First-principles data

Within LAK, orthorhombic Bi2Al4O9 (space group Pbam) (-2.25% biaxial (001) strain at constant perpendicular cell length) is found to have a m_e* of 0.57 mₑ. rhombohedral Al4PAsSb2 (space group R3m) was studied in DFT-PBEsol (remark: doubtful), where its m_e* equals 0.16 mₑ.